r2SCAN meta-GGA run on InGa2 (P63/mmc) finished: hyperbolic spectral bandwidth Δ(ħω) = 0.00 eV, average interband contribution to Im(ε) in the 800–2500 nm range = 99
r2SCAN meta-GGA run on La2Rh3CuSn4 (P-4m2) finished: hyperbolic spectral bandwidth Δ(ħω) = 0.00 eV, average interband contribution to Im(ε) in the 800–2500 nm range = 31
r2SCAN meta-GGA run on Dy2Ni3B6 (Cmmm) finished: hyperbolic spectral bandwidth Δ(ħω) = 0.00 eV, average interband contribution to Im(ε) in the 800–2500 nm range = 36
r2SCAN meta-GGA run on Y2Ga2Al (Immm) finished: hyperbolic spectral bandwidth Δ(ħω) = 0.00 eV, average interband contribution to Im(ε) in the 800–2500 nm range = 24